glassy B20Co53Fe27 was studied in r2SCAN (remark: a learned potential made the glass), where its volumetric mass density equals 7.996 g cm⁻³, its average atomic coordination equals 12.2, its average bond distance equals 2.426 Å and its formation energy relative to the pure elements equals 0.00582 eV/atom.
Ga0.7Si0.3O1.65 glass was studied in r2SCAN+rVV10 (remark: a learned potential made the glass), where its volumetric mass density equals 4.101 g cm⁻³, its Young modulus equals 82.9 GPa, its average cation coordination number equals 4.42, its average bond distance equals 1.821 Å and its formation energy relative to the pure elements equals -2.28 eV/atom.
Within r2SCAN+rVV10, amorphous Al88Si12 oxide (remark: a learned potential made the glass) is found to have a volumetric mass density of 3.084 g cm⁻³, a Young modulus of 148 GPa, an average cation coordination number of 4.56, an average bond distance of 1.791 Å and a formation energy relative to the pure elements of -3.18 eV/atom.
HfOxNy glass (N/(N+O) = 0.3) was studied in r2SCAN+rVV10 (remark: a learned potential made the glass), where its volumetric mass density equals 9.791 g cm⁻³, its Young modulus equals 157 GPa, its average cation coordination number equals 6.03, its average bond distance equals 2.121 Å and its formation energy relative to the pure elements equals -3.08 eV/atom.
Al0.58Hf0.23La0.19O1.615 glass was studied in r2SCAN+rVV10 (remark: a learned potential made the glass), where its volumetric mass density equals 5.439 g cm⁻³, its Young modulus equals 122 GPa, its average cation coordination number equals 5.34, its average bond distance equals 2.060 Å and its formation energy relative to the pure elements equals -3.46 eV/atom.
glassy B22Ni50Ti28 was studied in r2SCAN (remark: a learned potential made the glass), where its volumetric mass density equals 6.791 g cm⁻³, its average bond distance equals 2.486 Å and its formation energy relative to the pure elements equals -0.363 eV/atom.
Within r2SCAN+rVV10, Si0.79Al0.21OxNy glass (N/(N+O) = 0.6) (remark: a learned potential made the glass) is found to have a volumetric mass density of 2.924 g cm⁻³, a Young modulus of 190 GPa, an average cation coordination number of 4.05, an average bond distance of 1.736 Å and a formation energy relative to the pure elements of -1.79 eV/atom.
Within r2SCAN+rVV10, Ta0.58Ge0.25Zn0.09Al0.08O2.16 glass (remark: a learned potential made the glass) is found to have a volumetric mass density of 6.416 g cm⁻³, a Young modulus of 84.9 GPa, an average cation coordination number of 5.06, an average bond distance of 1.904 Å and a formation energy relative to the pure elements of -2.63 eV/atom.